Simulation summary

Task: estimate the r2SCAN result for LiUO2(PO4) (space group P-1).
Answer: average Bader volume of Li 3.3 Å3, average Bader volume of U 15.1 Å3, average Bader volume of P 2.8 Å3 and average Bader volume of O 17.4 Å3

Task: estimate the r2SCAN result for Ru4BaB4 (space group P4_2/n).
Answer: modulus of elasticity in shear 89.5 GPa, Young's modulus E 235 GPa, Poisson ratio 0.31, calculated density 8.25 g/cm^3, bulk modulus (K) 207 GPa and universal elastic anisotropy index 0.30

Task: estimate the r2SCAN result for B2 ZrRu (space group Pm-3m).
Answer: modulus of elasticity in shear 88.6 GPa, Young's modulus E 231 GPa, Poisson ratio 0.30, calculated density 9.22 g/cm^3, bulk modulus (K) 193 GPa and universal elastic anisotropy index 0.45

Task: estimate the r²SCAN+U result for RhCo2Sr3O9 (space group C2).
Answer: Co 3d PDOS per atom integrated over occupied states 6.8, barycentre of the filled part of the Co 3d band referenced to the valence band edge Ev -4.41 eV, Rh 4d PDOS per atom integrated over occupied states 6.5, barycentre of the filled part of the Rh 4d band referenced to the valence band edge Ev -4.88 eV, O 2p PDOS per atom integrated over occupied states 5.1 and barycentre of the filled part of the O 2p band referenced to the valence band edge Ev -2.35 eV

Q: What does r2SCAN give for SnMgBa (space group P4/nmm)?
A: The real dielectric function ε1(633 nm) is 15 and the imaginary part of the dielectric function at 633 nm is 25.

Task: estimate the r²SCAN+rVV10 result for CuBa2 (space group Pnma).
Answer: calculated density 4.27 g/cm^3

Q: What does r2SCAN give for BeNa2Ge2O6 (space group Fdd2)?
A: The average partial charge on sodium by Bader partitioning is 0.89 e, the average partial charge on beryllium by Bader partitioning is 1.77 e, the average partial charge on germanium by Bader partitioning is 2.47 e and the average partial charge on oxygen by Bader partitioning is -1.41 e.

Task: estimate the r2SCAN result for NiCoGe2 (space group Pmc2_1) (remark: metallic, and in good metals electrons carry most of the heat).
Answer: electron thermal conductivity ke at 300 K (WF law) 21 W/m·K, bulk/shear modulus ratio 1.81, vl 5.57 km/s, shear-wave speed cs 3.14 km/s, average elastic wave velocity vm 3.49 km/s, Debye temperature TD 441 K and minimum lattice contribution to the thermal conductivity 1.2 W/m·K

Q: What does r2SCAN give for AlCuSrSi2 (space group I-4m2)?
A: The Sr 4d partial density of states at the Fermi level per eV per Sr atom is 0.17, the Cu 3d partial density of states at the Fermi level per eV per Cu atom is 0.063, the Al 3p partial density of states at the Fermi level per eV per Al atom is 0.072 and the Si 3p partial density of states at the Fermi level per eV per Si atom is 0.16.

Q: What does r2SCAN give for Al3MgBa2Ge4 (space group P-4m2)?
A: The real dielectric function ε1(633 nm) is 9.5 and the imaginary part of the dielectric function at 633 nm is 16.

Task: estimate the r2SCAN result for CaPd4In2Sn (space group R-3m).
Answer: E_f -0.61 eV/atom

Q: What does r²SCAN+rVV10 give for ZrNp2Rb3S6 (space group C2/m)?
A: The Np 6d partial density of states at the Fermi level per eV per Np atom is 0.31, the Np 5f partial density of states at the Fermi level per eV per Np atom is 0.36, the Zr 4d partial density of states at the Fermi level per eV per Zr atom is 1.63 and the S 3p partial density of states at the Fermi level per eV per S atom is 0.059.

Task: estimate the r²SCAN+rVV10 result for BiInLa4N (space group Cmcm).
Answer: μ0M 0.022 T and P(EF) 43 %

Task: estimate the r2SCAN result for Cu2Pd3Sc2 (space group C2/m).
Answer: unscreened intraband plasma energy 3.96 eV, lowest principal unscreened plasma frequency 3.55 eV, energy of the lowest plasmon mode 9.83 eV, fraction of incident sunlight absorbed by an opaque specimen 45 %, visible light transmission (VLT) through a 10 nm film 29 % and hyperbolic window width 0.00 eV

Q: What does r2SCAN give for Al6Fe6Ti (space group Immm)?
A: The average partial charge on titanium by Bader partitioning is 1.27 e, the average partial charge on iron by Bader partitioning is -1.41 e and the average partial charge on aluminum by Bader partitioning is 1.20 e.

Q: What does r2SCAN give for Zr6RhGe2 (space group P-62m)?
A: The Zr 4d partial density of states at the Fermi level per eV per Zr atom is 1.31, the Rh 4d partial density of states at the Fermi level per eV per Rh atom is 0.52, the Ge 4s partial density of states at the Fermi level per eV per Ge atom is 0.014 and the Ge 4p partial density of states at the Fermi level per eV per Ge atom is 0.33.